Formula & Space group & System & Functional & Result \\
\hline
α-quartz SiO2 & P3221 & Cr on Si's site, charge -1, spin 3/2, about C2 symmetry, nucleus: O with 1 Si at 1.58 Å and 1 Cr at 1.83 Å, 1.83 Å from the atom with the most spin, mean of 2 alike & HSE & isotropic ¹⁷O hyperfine coupling a 1.65 MHz; axial ¹⁷O hyperfine coupling b (A∥ = a + 2b) 1.90 MHz; quadrupole coupling eQVzz/h of ¹⁷O -4.04 MHz; field-gradient asymmetry η 0.30; net spin on the atom (in its Voronoi cell) 0.045 electrons; net s spin on the atom (in its PAW sphere) -0.001 electrons \\
baddeleyite-type HfO$_{2}$ & - & N substitutional on O next to a N substitutional on O (NO–NO), charge +2, spin 1, on the O site with 3 Hf at a mean 2.08 Å and the O site with 3 Hf at a mean 2.08 Å, about C1 symmetry, nucleus: O with 3 Hf at 2.06 to 2.11 Å, 2.66 Å from the atom with the most spin, mean of 2 alike & PBEsol on HSE06 geometries & isotropic ¹⁷O hyperfine coupling a -3.92 MHz; axial ¹⁷O hyperfine coupling b (A∥ = a + 2b) -2.56 MHz; quadrupole coupling eQVzz/h of ¹⁷O -0.66 MHz; net spin on the atom (in its Voronoi cell) 0.031 electrons \\